Calculated properties

- non-crystalline InGaZnO4 formed by cooling at 270 kelvin per picosecond, Ga atom (bonded to 5 O; 3.47 Å from the defect) at an O vacancy (charge 0; the missing O was bonded to 2 In and 2 Zn; nearest metals Zn at 1.5 Å, Zn at 1.9 Å, In at 1.9 Å, In at 2.4 Å and Ga at 3.5 Å): LAK on r2SCAN geometries (remark: such values missed their lab check; a learned potential made the glass) quadrupole coupling C_Q of ⁷¹Ga 23.2 MHz